Calculations on an O atom (neighbours Ga at 1.79 Å (which has 4 O), Ga at 1.80 Å (4 O); 2.88 Å from the defect) at an O vacancy holding one H (charge -1; as H on metal; the missing O was bonded to 1 In, 1 Ga and 1 Zn; nearest metals Zn at 2.0 Å, In at 2.1 Å, Ga at 2.2 Å, Ga at 2.6 Å and Ga at 2.9 Å) in InGaZnO$_4$ in the amorphous state with HSE06 ΔSCF on r2SCAN geometries (remark: not checked against measurements; a learned potential made the glass; it may ionize in a larger cell; metals trap two of the electrons, and in HSE06 such forms are almost never as stable as charge +1; without the cell's charged background, about 0.2 eV higher per unit of positive charge) yield an oxygen 1s core-level binding energy minus its mean value in the film without defects of -0.49 eV.